DFT results

first transition state in the aqueous oxidation of the Si-Si bond of Si(OH)F-Si on an edge of a ten-atom cage cut from silicon and capped with H, as on a (100) face (a cluster model of silicon) by H2O2 with NH3, 3 further explicit waters, etchant at 1 mol/L, its parts already together, multistep oxidation; at this point: Si-O forms and H transfer / ωB97M-V/SMD//B3LYP-D4 / Si-Si Wiberg bond order (bond to the leaving group): 0.92 / net atomic charge of the silicon centre from intrinsic atomic orbitals: 1.14 e / IAO charge q(Si) of the leaving atom: -0.02 e / Wiberg bond order (WBO) of the forming silicon–oxygen bond: 0.17
cassiterite (SnO2), H-Zn pair (H_i–Zn_Sn), charge 0, spin 1/2, about C1 symmetry, nucleus: O with 2 Sn at 2.15 to 2.16 Å and 1 Zn at 2.35 Å, with the most spin / DD-PBE0 on HSE06 geometries / a_iso(¹⁷O): -50.4 MHz / ¹⁷O anisotropic HFCC A_aniso (A∥ = A_iso + 2A_aniso): -134 MHz / oxygen-17 quadrupole coupling constant (QCC): -14.1 MHz / atomic spin population (Voronoi partitioning): 0.924 electrons
GaF3(01-12) at its fivefold site, ligand transfer F* + NbCl5 → Cl* + NbFCl4, which hands Cl to a top Ga atom (originally bonded to 5 F), surface area of 2.01 nm² per cell / HSE06-D3(BJ)//r2SCAN+rVV10 (remark: not checked against measurements; the ligand ends on another atom) / ΔE (most strongly bound state found → separated products): 1.76 eV
Ta4N3 (space group I4/mmm), interstitial Ni (Ni_i) diffusion, vacancy-ordered rock-salt structure / PBEsol on r2SCAN geometries (remark: not checked against measurements; a lower path may be missing) / migration barrier within the (001) plane: 4.37 eV / Em (3D), upper bound: 4.55 eV / highest saddle-point energy along the Ni diffusion path relative to bulk Ni: 6.57 eV
the aqueous cleavage of the Si-O bond of Si(CH3)2(OH)-OSi(OH)3 (a cluster model of a low-k organosilicate) by H3PO4 with H3O⁺, 3 further explicit waters, etchant at 1 mol/L, its parts already together, an alternative to the lowest path found, direct path with no adduct / PBE0-D3(BJ)/SMD//B3LYP-D4 (remark: this method missed its lab check) / ΔG‡ at 25 °C (maximum rise in G from the reactants or any prior minimum): 99.6 kJ/mol
ZB GaAs, Si-N pair (SiGa–NAs), charge 0, spin 1/2, about Cs symmetry, nucleus: Ga with 1 N at 2.14 Å and 3 As at 2.49 to 2.52 Å, 3.3 Å from the atom with the most spin / r2SCAN on HSE06 geometries (remark: this charge is never the stable one; probably depends on the cell's size) / atomic spin population (Voronoi partitioning): 0.033 electrons
uncovered (0001) face of ruthenium, band of the C-H stretch of CH3 bonded to N (the lower in wavenumber of 2 such; 2 modes per cell) at the reacting site before the step NMe2* → MeN=CH2* + H* (earlier: NMe2 is adsorbed alone), in-plane cell area of 1.0 nm² / GGA-PBEsol (remark: not checked against measurements) / IR intensity per cell with the field normal to the surface: 17 km/mol
anatase TiO2(001) ALD starting surface with 4.7 terminal hydroxyls (OH) per nm², reaction O-H* + TiCp(NMe2)3 → O-Ti(NMe2)3* + CpH (first ligand exchange), A = 1.28 nm² per surface cell / r2SCAN+rVV10 (remark: this method missed its lab check on barriers; a barrierless path may exist; a lower path may exist; charge probably enters the slab's conduction band, so it's sensitive to the k-mesh and method) / ΔE‡ (from the adsorbed state): 1.00 eV / overall activation energy, largest rise from any state to a later one, with desorption included: 1.00 eV
bare (110) surface of rutile GeO2, etch step CH2F2(g) → CH2F (on 1 O) + F (on 1 Ge) (CH2F2 breaking its C-F bond), simulation cell of 1.07 nm² / transition-state theory on RPBE//r2SCAN+rVV10 (remark: not checked against measurements; sensitive to the slab's thickness) / log10(r/s⁻¹) for barrier crossing per vacant site from the gas at 1 Torr and 25 °C: -23.5 / log10(r/s⁻¹) for barrier crossing per vacant site from the gas at 1 Torr and 250 °C: -13.0 / log10(r/s⁻¹) for barrier crossing per vacant site from the gas at 1 Torr and 600 °C: -7.2
amorphous Ga-Zn oxide (Ga:Zn = 1:1), Zn atom (neighbours O at 1.90, 1.99, 2.01 and 2.07 Å; nearest metal Zn at 2.81 Å; 4.48 Å from the defect) at an O vacancy holding one H (charge 0; as H on metal; the missing O was bonded to 2 Ga and 1 Zn; nearest metals Ga at 1.8 Å, Ga at 1.8 Å, Ga at 3.5 Å, Zn at 3.6 Å and Zn at 3.6 Å) / HSE06 on r2SCAN geometries (remark: not checked against measurements; a learned potential made the glass; the isotropic part lacks core polarization; this form is never the stable one in HSE06) / a_iso(⁶⁷Zn): 12.6 MHz / smallest-magnitude principal value of the ⁶⁷Zn hyperfine tensor: 11.9 MHz / principal ⁶⁷Zn hyperfine coupling constant of intermediate magnitude: 12.2 MHz / zinc-67 principal hyperfine parameter A of largest magnitude: 13.7 MHz
N-doped amorphous Ga-Zn-O (one N_O, Ga:Zn = 5:1) / DD-PBE0 (remark: a learned potential made the glass; not checked against measurements, and a related check on crystals missed) / standard deviation among sites of the thermodynamic charge transition level (+1/-1): 0.28 eV / SD over sites of the (+1/-1) CTL above the VBM: 0.30 eV
bare monoclinic ZrO2(-111), ordered monolayer of the carboxylic acid C13H10O2 (R-COOH → RCOO* + H*, R = biphenyl-4-yl, H* on a surface anion), 4.51 molecules per nm², 2 per cell / BEEF-vdW on rev-vdW-DF2 geometries (remark: this kind of calculation missed its lab check; such changes were mostly too negative) / vacuum level shift ΔE_vac on coating, excluding band bending: -1.87 eV
trigonal YOF, vanadium substituting for Y, at the chemical-potential limit giving the lowest formation energy, Δμ(V) = -0.57 eV, Δμ(Y) = -3.81 eV (elemental references) / r2SCAN with HSE06 band edges (remark: not checked against measurements) / formation energy ΔEf with the Fermi level at the center of the bandgap: 1.26 eV
HfSiO4 (space group I41/amd), Sn substituting for Hf (SnHf), charge +1, spin 1/2, about C1 symmetry, nucleus: O with 1 Si at 1.66 Å and 2 Hf at 2.20 to 2.27 Å, 2.35 Å from the atom with the most spin / HSE / smallest-magnitude principal value of the ¹⁷O hyperfine tensor: 5.38 MHz / ¹⁷O HFC principal value Aii (second largest in magnitude): 6.64 MHz / largest-magnitude principal value of the ¹⁷O hyperfine tensor: -153 MHz / core correction A1c to the ¹⁷O Fermi-contact hyperfine coupling: 44.7 MHz
the gas-phase dissociative ionization e⁻ + MgCpCl → MgCp + Cl⁺ + 2 e⁻ / ωB97M-V//ωB97X-D3(BJ) (remark: not checked against measurements) / thermochemical onset at 0 K: 17.97 eV
Hf(OH)3–OHf(OH)3 + H3O⁺(aq) (Hf–O acid hydrolysis, HfO2 cluster model), 6 extra explicit H2O, [etchant] = 1 M, hydrolysis pathway / r2SCAN-D4/SMD//B3LYP-D4 (remark: this method missed its lab check; includes the metal's uptake of water; the metal may hold too few waters; forms with a further bridge, which can be much lower, were left out) / relative Gibbs energy of the pre-reactive complex (25 °C, separated reactants as zero): -147.3 kJ/mol / free energy barrier to Hf–O bond breaking measured from the isolated reactants at 25 °C: -89.3 kJ/mol / relative free energy of the product complex (PC) at 25 °C, with the sum of the isolated reactants set to zero: -117.9 kJ/mol